DFT results

At the r²SCAN level, ScTiN2 in P4/mmm, tetragonal shows a density of electronic states g(E) within roughly 0.2 eV on either side of the Fermi level of 0.282 states/eV per atom and a ⟨v_F⟩ of 6.550 10⁵ m/s.
According to r²SCAN+D3(BJ), NbWMoSe6 in Cm, monoclinic (under 3 GPa) has a density of electronic states g(E) within roughly 0.2 eV on either side of the Fermi level of 0.378 states/eV per atom.
According to HSE06, Ti2PSb in P63/mmc, hexagonal has a density of electronic states g(E) within roughly 0.2 eV on either side of the Fermi level of 0.284 states/eV per atom.
At the r²SCAN-L level, CrCoCuIn in P4/nmm shows a density of electronic states g(E) within roughly 0.2 eV on either side of the Fermi level of 0.744 states/eV per atom, a spin polarization near the Fermi level of 36.69 % and a largest atomic spin magnetic moment of 2.790 μB.
According to optB86b-vdW, CsSnTe2 in I4/mcm, tetragonal has a density of electronic states g(E) within roughly 0.2 eV on either side of the Fermi level of 0.417 states/eV per atom.
According to WC, HfAu2 in I4/mmm, tetragonal (under 9 GPa) has a density of electronic states g(E) within roughly 0.2 eV on either side of the Fermi level of 0.459 states/eV per atom and a ⟨v_F⟩ of 2.950 10⁵ m/s.
At the optPBE-vdW level, BaRhTeO6 in P312 (remark: doubtful: the average over energy may be far from the value at the Fermi level itself, and can even change the other way) shows a density of electronic states g(E) within roughly 0.2 eV on either side of the Fermi level of 0.571 states/eV per atom.
At the HSE06 level, IrAg7 in Fm-3m, cubic (under 12 GPa) shows a density of electronic states g(E) within roughly 0.2 eV on either side of the Fermi level of 0.309 states/eV per atom.
According to PBEsol, AgInSe2 (silver indium selenide) in P3m1, trigonal (remark: doubtful: the average over energy may be far from the value at the Fermi level itself, and can even change the other way) has a density of electronic states g(E) within roughly 0.2 eV on either side of the Fermi level of 0.186 states/eV per atom.
At the HSE06 level, MoPtGa in Cmmm, orthorhombic (remark: doubtful: it relaxed to a cell whose proportions differ from the given one's by over 8%) shows a density of electronic states g(E) within roughly 0.2 eV on either side of the Fermi level of 0.257 states/eV per atom.
According to HSE06, Zn4As in Pm-3m has a density of electronic states g(E) within roughly 0.2 eV on either side of the Fermi level of 0.262 states/eV per atom.
At the LDA (VWN) level, MgMnCoPt in F-43m (on the lattice of MgMnRhPt) shows a density of electronic states g(E) within roughly 0.2 eV on either side of the Fermi level of 0.808 states/eV per atom, a ⟨v_F⟩ of 2.354 10⁵ m/s, a spin polarization near the Fermi level of -13.72 % and a largest atomic spin magnetic moment of 3.309 μB.